Computed values

At the G0W0 from HSE06 level, NaCl-type ytterbium(II) telluride (at the HSE06 geometry) shows a calculated band gap of 2.09 eV. In experiments on YbTe (Fm-3m), the band gap is 2.0 eV. At the r2SCAN meta-GGA level, Ba2Au2In (C2/c) shows a modulus of the gold nuclear quadrupole coupling e²Qq/h of 449 MHz and a position of the highest-frequency peak in the gold NQR spectrum of 227 MHz. According to HSE06 hybrid DFT, Fe2NiCsCl8 (C2/m) has a calculated band gap of 0.52 eV. At the r2SCAN meta-GGA level, ZnMgRbF6 (Imma) shows a magnon stiffness constant D of 402 meV Å² and an exchange stiffness of 1.2 pJ/m. According to r2SCAN meta-GGA, disodium metasilicate (Na2SiO3) (Cmc2_1) has a powder SHG coefficient of 0.08 pm/V, a largest second-harmonic generation d coefficient for all-parallel polarisations of 0.16 pm/V and a Miller's rule coefficient Δ of 0.032 pm/V. According to r2SCAN meta-GGA, IrGaSr3O7 (Cm) has a DOS at the Fermi level (SOC included) of 0.24 per eV per atom. At the r2SCAN meta-GGA level, TaYbBa2O6 (R-3) shows a VB effective density of states at room temperature of 1.9e+20 per cm³, a splitting between the top valence band and the next same-spin band of 0.00 eV and a depth of the opposite-spin valence-band top below the VBM of 0.44 eV. According to r2SCAN + spin-orbit coupling, Fe2NiB2 (Cmmm) has a magnetocrystalline anisotropy constant of 0.54 MJ/m³ and a magnetic anisotropy energy (MAE) of 0.073 meV per magnetic atom.